DFT results

MACE-MPA-0 (machine-learned potential) run on triclinic Sr2Si3GeO10 (space group P-1) finished: formation energy = -2.78 eV per atom
HSE06 run on tetragonal LiCuSc2Se4 (space group I-42m) finished: formation energy = -1.40 eV per atom
HSE06 run on tetragonal CaAgMgSi2 (space group I-4m2) finished: formation energy = -0.33 eV per atom
PET-OMat-S (machine-learned potential) run on ZrTa2C (space group P63/mmc) finished: formation energy = -0.36 eV per atom